{"compound": "ordered Si0.5Ge0.5", "space_group": "P6_3mc, hexagonal", "system": "at the lattice parameters of SiSn", "method": "GFN1-xTB (tight binding)", "bulk modulus K [GPa]": 62}